Calculated properties

Cu2O(100) with 5.6 bridging OH per nm² (a model of copper's native oxide), carrying the product of O-H* + Ru(acac)2(CO)2 → O-Ru(acac)(CO)2* + Hacac, H2 adsorbed, lateral cell area: 1.43 nm² by transition-state theory on r²SCAN+rVV10 (remark: not checked against measurements; the precursor's own reaction is doubtful; the reference surface relaxed to a lower form) => Arrhenius parameter Ea of molecular desorption at 250 °C 0.32 eV, log₁₀ of the Arrhenius prefactor for desorption of the intact molecule, in s⁻¹, at 250 °C 15.5, log10 of the molecular desorption rate constant in s⁻¹ at 150 °C 11.6, log10 of the molecular desorption rate constant in s⁻¹ at 250 °C 12.4, log10 of the molecular desorption rate constant in s⁻¹ at 350 °C 12.9
amorphous Al2O3 with 7.2 OH/nm², reaction O-H* + Hf(OiPr)4 → O-Hf(OiPr)3* + iPrOH (Hf(OiPr)4 = tetraisopropoxohafnium), lateral cell area: 2.22 nm² by ωB97M-V//r²SCAN+rVV10 (remark: r2SCAN+rVV10 missed its lab check on barriers; a lower path may exist; one patch of a glass that a learned potential made; the slab has a lower form) => transition-state energy relative to the separated reactants -2.36 eV
bare Ir(111), reaction HfCl4 → HfCl3* + Cl* at a full inhibitor layer of (dimethylamino)trimethylsilane (bound by SiMe3(NMe2) → SiC5H14N* + ½ H2; 1.9 per nm²), less one molecule per cell,, 1.59 nm² cell, gas at 10 Pa by transition-state theory on optB88-vdW//r²SCAN+rVV10 (remark: not checked against measurements; with estimated vibrations) => Arrhenius activation energy Ea with the adsorbed state as initial state, T = 250 °C 0.40 eV, log10 k_fwd (k_fwd in s⁻¹, adsorbed reactant) at 250 °C 9.3, log10 of the backward rate constant (s⁻¹) at 250 °C 11.4, log10(r_fwd / s⁻¹) per site at 250 °C, reverse reaction neglected 4.1
clean (0001) surface of cobalt, H2O adsorbed on a full inhibitor layer of ethanol (bound by EtOH → C2H5O* + ½ H2; 5.4 per nm²), lateral cell area: 1.47 nm² by rev-vdW-DF2//r²SCAN+rVV10 (remark: r2SCAN+rVV10 missed its lab check on layers' densities and losses; includes a rearrangement of the surface) => molecular adsorption energy (negative if bound) 0.08 eV
clean (110) surface of tungsten, reaction [C5H14NSi]* + Al(iBu)3 → iBu* + [C5H14NSi]Al(iBu)2* (Al(iBu)3 = triisobutylaluminium) at a full inhibitor layer of (dimethylamino)trimethylsilane (bound by SiMe3(NMe2) → SiC5H14N* + ½ H2; 2.0 per nm²), lateral cell area: 1.48 nm² by r²SCAN+rVV10 => dTS(Al–N), reacting atoms 1.98 Å, dTS(Al–C), reacting atoms 2.87 Å, dTS(C–W), reacting atoms 2.68 Å
bare Cu(111), reaction Co(CO)3(NO) → Co(CO)2(NO)* + CO* at a full inhibitor layer of butanethiol (bound by BuSH → C4H9S* + ½ H2; 6.1 per nm²), 1.48 nm² cell, gas at 10 Pa by transition-state theory on rev-vdW-DF2//r²SCAN+rVV10 (remark: not checked against measurements; from a constrained structure, not a true saddle; the inhibitors move aside, over an unknown barrier; with estimated vibrations) => log10 k_fwd (k_fwd in s⁻¹, adsorbed reactant) at 250 °C -24.5
disordered RuO2 adlayer on Ru(0001) with surface OH coverage of 3.8 per nm² (model of native RuOx on Ru), reaction RuCp2 → C10H9Ru* + H* (by C-H scission; RuCp2 = bis(cyclopentadienyl)ruthenium), surface cell area 1.57 nm², p = 10 Pa by transition-state theory on r²SCAN+rVV10 (remark: this method missed its lab check on sticking probabilities; a higher saddle may lie on the way; a lower path may exist; one patch of a glass that a learned potential made; with estimated vibrations) => log10 A (s⁻¹), reaction from the adsorbed state, 250 °C 10.9, log10 k_fwd (k_fwd in s⁻¹, adsorbed reactant) at 250 °C -4.1
amorphous SiO2 with 4.1 OH/nm², Si(NCO)4 adsorbed on a full inhibitor layer of (dimethylamino)trimethylsilane (bound by SiMe3(NMe2) + H* → SiC3H9* + C2H7N; 2.8 per nm²), less one molecule per cell,, surface cell area 1.45 nm², p = 10 Pa by transition-state theory on ωB97M-V//r²SCAN+rVV10 (remark: not checked against measurements; one patch of a glass that a learned potential made; the slab has a lower form; with estimated vibrations) => log10(equilibrium coverage) of the molecularly adsorbed species at 250 °C, as a fraction of sites and with reactions neglected -5.3
Mo(110), with half a layer of O in threefold hollows (2×1), reaction Ru(tmm)(CO)3 → RuC6H6O2* + CO* (Ru(tmm)(CO)3 = tricarbonyl(trimethylenemethane)ruthenium) at a full inhibitor layer of aniline (bound by aniline → C6H6N* + ½ H2; 3.9 per nm²), less one molecule per cell,, 1.82 nm² cell by r²SCAN+rVV10 (remark: not checked against measurements) => reaction energy with the products still adsorbed, referenced to the separated reactants 0.31 eV
aminated monoclinic HfO2(001), with 3.8 bridging NH2 and 3.8 bridging OH per nm², reaction O-H* + MoO2Cl2 → O-MoO2Cl* + HCl, 1.06 nm² cell, gas at 10 Pa by transition-state theory on optB88-vdW//r²SCAN+rVV10 (remark: r2SCAN+rVV10 missed its lab check on sticking probabilities; a lower path may exist; the products lie above the transition state; the saddle may be that of another motion; the slab has a lower form; with estimated vibrations) => log10 k_fwd (k_fwd in s⁻¹, adsorbed reactant) at 250 °C 3.6
TiN(111), with a full layer of O in the places of the next N, and H on one O in three, carrying the product of O-H* + Mo(NMe2)4 → O-Mo(NMe2)3* + HNMe2, reaction Mo(NMe2)3* + H2 → MoH(NMe2)2* + HNMe2, lateral cell area: 0.93 nm² by r²SCAN+rVV10 (remark: not checked against measurements; the gaseous product is hardly bound there; the precursor's own reaction is doubtful) => reaction energy with the products still adsorbed, referenced to the separated reactants 0.82 eV
θ-TaN(0001), with a full layer of NH in the places of the next N, reaction N-H* + MoO2Cl2 → N-MoOCl2(OH)*, surface cell area 0.89 nm², p = 10 Pa by transition-state theory on r²SCAN+rVV10 (remark: this method missed its lab check on sticking probabilities; a structure isn't fully relaxed; its electronic state is in doubt) => log10 of the backward rate constant (s⁻¹) at 250 °C -1.0